Calculated properties

Crystal  Space group  Theory  Bulk modulus B<sub>0</sub> [GPa]
Sr<sub>2</sub>YBiO<sub>6</sub>  C2/m  DFT-PBEsol  127